Calculated properties

Within r2SCAN+U, Li5Fe2Si2O9 [C2/m] is found to have a maximum local magnetic moment of 3.70 Bohr magnetons, a saturation magnetisation μ_0M_s of 0.00 T and a min(E<sub>non</sub>-FM) − E<sub>FM</sub> of -0.8 meV per magnetic atom.
Within r2SCAN+rVV10, CoGaS3 [Cmc21] is found to have a maximum local magnetic moment of 2.10 Bohr magnetons, a saturation magnetisation μ_0M_s of 0.00 T and a min(E<sub>non</sub>-FM) − E<sub>FM</sub> of -292 meV per magnetic atom.
Within r2SCAN+U, Rb<sub>2</sub>AgNiF<sub>6</sub> [I4/mmm, #139] (remark: the magnetic order is undecided) is found to have a maximum local magnetic moment of 1.62 Bohr magnetons, a saturation magnetisation μ_0M_s of 0.08 T and a min(E<sub>non</sub>-FM) − E<sub>FM</sub> of 6 meV per magnetic atom.
Within r2SCAN, FeRh<sub>3</sub>C [Pm-3m, #221] is found to have a maximum local magnetic moment of 3.68 Bohr magnetons, a saturation magnetisation μ_0M_s of 0.00 T, a spin polarization ratio at the Fermi energy (absolute value) of 0.0 % and a min(E<sub>non</sub>-FM) − E<sub>FM</sub> of -21.6 meV per magnetic atom.
K<sub>2</sub>CoIO<sub>6</sub> [I4/mmm, #139] was studied in r2SCAN+rVV10, where its maximum local magnetic moment equals 2.76 Bohr magnetons, its saturation magnetisation μ_0M_s equals 0.00 T and its min(E<sub>non</sub>-FM) − E<sub>FM</sub> equals -73 meV per magnetic atom.
Within r2SCAN, Ca3Mn3Sn2Ge [P-62m] (remark: the magnetic order is undecided) is found to have a maximum local magnetic moment of 4.29 Bohr magnetons, a saturation magnetisation μ_0M_s of 0.00 T, a spin polarization ratio at the Fermi energy (absolute value) of 0.0 % and a min(E<sub>non</sub>-FM) − E<sub>FM</sub> of -134.6 meV per magnetic atom.
Within r2SCAN, U7B2C7 [Cmmm] (remark: the magnetic order is undecided) is found to have a maximum local magnetic moment of 1.33 Bohr magnetons, a saturation magnetisation μ_0M_s of 0.00 T and a spin polarization ratio at the Fermi energy (absolute value) of 0.0 %.
Within PBE, Mn<sub>2</sub>NiAl [P4/mmm, #123] is found to have a maximum local magnetic moment of 3.06 Bohr magnetons, a saturation magnetisation μ_0M_s of 0.00 T, a spin polarization ratio at the Fermi energy (absolute value) of 0.0 % and a min(E<sub>non</sub>-FM) − E<sub>FM</sub> of -60 meV per magnetic atom.
Within r2SCAN+U, Sr<sub>2</sub>MnReO<sub>6</sub> [R-3, #148] is found to have a maximum local magnetic moment of 4.13 Bohr magnetons, a saturation magnetisation μ_0M_s of 0.37 T, a spin polarization ratio at the Fermi energy (absolute value) of 100 % and a min(E<sub>non</sub>-FM) − E<sub>FM</sub> of 56 meV per magnetic atom. Experiment gives Sr2MnReO6 (double perovskite, P21/c) a saturation moment per atom of 0.28 μB (4.2 K, at 5 T).
ScMn6GaSn5 [P6mm] was studied in r2SCAN, where its maximum local magnetic moment equals 3.71 Bohr magnetons, its saturation magnetisation μ_0M_s equals 0.98 T, its spin polarization ratio at the Fermi energy (absolute value) equals 49 % and its min(E<sub>non</sub>-FM) − E<sub>FM</sub> equals 6 meV per magnetic atom.
Within r2SCAN, WCoB [P-62m, #189] is found to have a maximum local magnetic moment of 0.86 Bohr magnetons, a saturation magnetisation μ_0M_s of 0.00 T, a spin polarization ratio at the Fermi energy (absolute value) of 0.0 % and a min(E<sub>non</sub>-FM) − E<sub>FM</sub> of -9 meV per magnetic atom.
KCuCoS<sub>3</sub> [Cmcm, #63] was studied in PBE, where its maximum local magnetic moment equals 0.26 Bohr magnetons, its saturation magnetisation μ_0M_s equals 0.04 T, its spin polarization ratio at the Fermi energy (absolute value) equals 27 % and its min(E<sub>non</sub>-FM) − E<sub>FM</sub> equals 0.0 meV per magnetic atom.
Mg<sub>5</sub>Ni<sub>2</sub>O<sub>8</sub> [Immm, #71] was studied in r2SCAN, where its maximum local magnetic moment equals 1.65 Bohr magnetons, its saturation magnetisation μ_0M_s equals 0.00 T and its min(E<sub>non</sub>-FM) − E<sub>FM</sub> equals -6 meV per magnetic atom.
Within r2SCAN, AgCrSnS<sub>4</sub> [Imma, #74] is found to have a maximum local magnetic moment of 2.77 Bohr magnetons, a saturation magnetisation μ_0M_s of 0.00 T and a min(E<sub>non</sub>-FM) − E<sub>FM</sub> of -17 meV per magnetic atom.
YTiGe [P4/nmm, #129] was studied in r2SCAN, where its maximum local magnetic moment equals 0.75 Bohr magnetons, its saturation magnetisation μ_0M_s equals 0.09 T, its spin polarization ratio at the Fermi energy (absolute value) equals 35 % and its min(E<sub>non</sub>-FM) − E<sub>FM</sub> equals 38 meV per magnetic atom.
Within r2SCAN, VFe<sub>2</sub> [I4/mmm, #139] is found to have a maximum local magnetic moment of 2.64 Bohr magnetons, a saturation magnetisation μ_0M_s of 1.07 T and a spin polarization ratio at the Fermi energy (absolute value) of 6 %.